First-principles data

With r2SCAN, we obtain for Zr5C4N (space group R-3m) a slope of wavenumber versus pressure for the highest mode at the Brillouin zone centre of 3.19 cm⁻¹ per GPa, a Gruneisen parameter of the highest-frequency Gamma-point phonon of 1.13, a dω/dP of the highest Raman-active mode of 3.19 cm⁻¹ per GPa, a lowest Grüneisen coefficient of Brillouin-zone-centre vibrations with frequencies exceeding 50 cm⁻¹ of 1.13, a B (hydrostatic compression) of 235 GPa and a frequency of the highest optical mode at q = 0 neglecting LO–TO splitting of 661 1/cm.
Calculations on LiY2Ti2O5S2 (space group Immm) with r2SCAN yield a slope of wavenumber versus pressure for the highest mode at the Brillouin zone centre of 7.22 cm⁻¹ per GPa, a Gruneisen parameter of the highest-frequency Gamma-point phonon of 1.69, a dω/dP of the highest Raman-active mode of 7.46 cm⁻¹ per GPa, a lowest Grüneisen coefficient of Brillouin-zone-centre vibrations with frequencies exceeding 50 cm⁻¹ of -4.79, a B (hydrostatic compression) of 136 GPa and a frequency of the highest optical mode at q = 0 neglecting LO–TO splitting of 579 1/cm.